Computed values

We ran PET-OMat-S (machine-learned potential) on Zn2SSe [P3m1] (-0.75% uniaxial strain along [0001]) and found that its strain energy Es is 0.445 meV/atom and its axial stress under uniaxial loading (tensile positive) is -0.829 GPa.

When Ga4N2PAs [I-42m] (+2% biaxial strain in the (110) plane) is calculated with DFT (r2SCAN), the strain energy Es is 9.652 meV/atom and the half-trace of the in-plane stress tensor (compression negative) is 4.742 GPa.